Calculated properties

With ωB97M-V//r²SCAN+rVV10, we obtain for the ligand transfer F* + Ga(NMe2)3 → NMe2* + GaF(NMe2)2, which hands NMe2 to a top Si atom (originally bonded to 3 O and 1 F) on amorphous SiO2 with 4.1 F per nm² (1.45 nm² cell) (remark: r2SCAN+rVV10 missed its lab check on barriers; a lower path may exist; one patch of a glass that a learned potential made; the saddle may be that of another motion; the surface is metastable, as it has a lower form) an activation barrier (from the adsorbed state) of 0.67 eV, a transition-state energy (relative to the separated reactants) of -0.27 eV and a reverse barrier (from the adsorbed state) of 1.03 eV.